First-principles data

rhombohedral Ca3SiO5 [R3m]
functional: r2SCAN
remark: has imaginary modes
minimum phonon frequency (negative if imaginary): -58 cm-1
maximum phonon frequency: 1028 cm-1

Ba5ZrN4F2 [Amm2]
functional: r2SCAN
remark: has imaginary modes
minimum phonon frequency (negative if imaginary): -34 cm-1
maximum phonon frequency: 653 cm-1
highest long-wavelength LO phonon frequency ω_LO: 638 cm-1

SrAgBi [P6_3/mmc]
functional: r2SCAN+rVV10
remark: has imaginary modes
minimum phonon frequency (negative if imaginary): -19 cm-1

Ba5Al3F19 [I4/m]
functional: r2SCAN
remark: has imaginary modes
minimum phonon frequency (negative if imaginary): -45 cm-1
maximum phonon frequency: 701 cm-1
highest long-wavelength LO phonon frequency ω_LO: 701 cm-1

U(BH4)4 [Cmcm]
functional: r2SCAN+rVV10
remark: has imaginary modes
minimum phonon frequency (negative if imaginary): -166 cm-1
maximum phonon frequency: 2644 cm-1

SrVAsO6 [P-31c]
functional: r2SCAN
remark: has imaginary modes
minimum phonon frequency (negative if imaginary): -72 cm-1
maximum phonon frequency: 740 cm-1

YBiSn2O7 [Imma]
functional: r2SCAN
remark: has imaginary modes
minimum phonon frequency (negative if imaginary): -58 cm-1
maximum phonon frequency: 755 cm-1

LaInOSe2 [Aem2]
functional: r2SCAN
remark: has imaginary modes
minimum phonon frequency (negative if imaginary): -41 cm-1
maximum phonon frequency: 516 cm-1
highest long-wavelength LO phonon frequency ω_LO: 516 cm-1

Ag3CuS2 [P1]
functional: r2SCAN
remark: has imaginary modes
minimum phonon frequency (negative if imaginary): -10 cm-1
maximum phonon frequency: 419 cm-1
highest long-wavelength LO phonon frequency ω_LO: 410 cm-1

SbNS [P2_1/c]
functional: r2SCAN+rVV10
remark: has imaginary modes
minimum phonon frequency (negative if imaginary): -19 cm-1
maximum phonon frequency: 2397 cm-1

Ba2NiTe3O12 [R-3m]
functional: r2SCAN+U
remark: has imaginary modes
minimum phonon frequency (negative if imaginary): -99 cm-1
maximum phonon frequency: 831 cm-1

La2NiMnO6 [C2/m]
functional: r2SCAN+U
remark: has imaginary modes
minimum phonon frequency (negative if imaginary): -46 cm-1
maximum phonon frequency: 687 cm-1
highest long-wavelength LO phonon frequency ω_LO: 668 cm-1

Cs2PaI5Cl [I4mm]
functional: r2SCAN+rVV10
remark: has imaginary modes
minimum phonon frequency (negative if imaginary): -21 cm-1
maximum phonon frequency: 291 cm-1
highest long-wavelength LO phonon frequency ω_LO: 291 cm-1

Cs2RbYF6 [Fm-3m]
functional: r2SCAN
remark: has imaginary modes
minimum phonon frequency (negative if imaginary): -72 cm-1
maximum phonon frequency: 492 cm-1

BiCoF6 [P-1]
functional: r2SCAN+U
remark: has imaginary modes
minimum phonon frequency (negative if imaginary): -310 cm-1
maximum phonon frequency: 586 cm-1
highest long-wavelength LO phonon frequency ω_LO: 574 cm-1

SrSn2Te3 [Immm]
functional: r2SCAN+rVV10
remark: has imaginary modes
minimum phonon frequency (negative if imaginary): -39 cm-1
maximum phonon frequency: 164 cm-1
highest long-wavelength LO phonon frequency ω_LO: 164 cm-1

MgCrV3S8 [R3m]
functional: r2SCAN
remark: has imaginary modes
minimum phonon frequency (negative if imaginary): -192 cm-1
maximum phonon frequency: 435 cm-1

SrZnBi2 [I4/mmm]
functional: r2SCAN+rVV10
remark: has imaginary modes
minimum phonon frequency (negative if imaginary): -25 cm-1

Sr4SnTe5 [I4/mmm]
functional: r2SCAN+rVV10
remark: has imaginary modes
minimum phonon frequency (negative if imaginary): -68 cm-1
maximum phonon frequency: 164 cm-1
highest long-wavelength LO phonon frequency ω_LO: 164 cm-1

Ca2MnTiO6 [I4/m]
functional: r2SCAN+U
remark: has imaginary modes
minimum phonon frequency (negative if imaginary): -95 cm-1
maximum phonon frequency: 839 cm-1

BaAgCuSe2 [Cmme]
functional: r2SCAN+rVV10
remark: has imaginary modes
minimum phonon frequency (negative if imaginary): -41 cm-1
maximum phonon frequency: 302 cm-1
highest long-wavelength LO phonon frequency ω_LO: 302 cm-1

La5Ge3 [P6_3/mcm]
functional: r2SCAN
remark: has imaginary modes
minimum phonon frequency (negative if imaginary): -37 cm-1
maximum phonon frequency: 155 cm-1

Ba3Tb2O5Cl2 [I4/mmm]
functional: r2SCAN
remark: has imaginary modes
minimum phonon frequency (negative if imaginary): -102 cm-1
maximum phonon frequency: 721 cm-1
highest long-wavelength LO phonon frequency ω_LO: 721 cm-1

Ba5Cd2Sb4O2 [C2/m]
functional: r2SCAN+rVV10
remark: has imaginary modes
minimum phonon frequency (negative if imaginary): -18 cm-1